Calculated properties

crystal & case & method & remark & result \\
\hline
clean copper (111) surface & reaction HfCp(OMe)3 → C8H13HfO3* + H* (by C-H scission; HfCp(OMe)3 = (cyclopentadienyl)trimethoxohafnium), surface cell area 0.88 nm², p = 10 Pa & transition-state theory on rev-vdW-DF2//r²SCAN+rVV10 & this method missed its lab check on sticking probabilities; assumes that the H is carried off; crowded by its periodic images & log₁₀ of the net reaction rate per surface site (s⁻¹) at 150 °C, side reactions ignored -6.9; log₁₀ of the net reaction rate per surface site (s⁻¹) at 250 °C, side reactions ignored -6.3; log₁₀ of the net reaction rate per surface site (s⁻¹) at 350 °C, side reactions ignored -5.8; log₁₀ of the net reaction rate per surface site (s⁻¹) at 450 °C, side reactions ignored -5.4 \\
bare TiN(100) & reaction MoCl5 → MoCl4* + Cl* at a full inhibitor layer of phenylphosphonic acid (bound by PhPO3H2 → PC6H6O3* + ½ H2; 4.5 per nm²), 1.78 nm² cell, gas at 10 Pa & transition-state theory on optB88-vdW//r²SCAN+rVV10 & not checked against measurements; a product has no bond to the surface, and might desorb; each molecule is taken to wait as the bound ion; from a constrained structure, not a true saddle; the adsorbed precursor is ionized, so this holds only at about one per cell; the product can fall back, so it assumes a further step that takes 1 s; the top may be a constrained point on the way into the layer; with estimated vibrations & log₁₀ of the net reaction rate per surface site (s⁻¹) at 250 °C, side reactions ignored -5.3; log₁₀ of the net reaction rate per surface site (s⁻¹) at 400 °C, side reactions ignored -3.9; log₁₀ of the net reaction rate per surface site (s⁻¹) at 550 °C, side reactions ignored -5.8 \\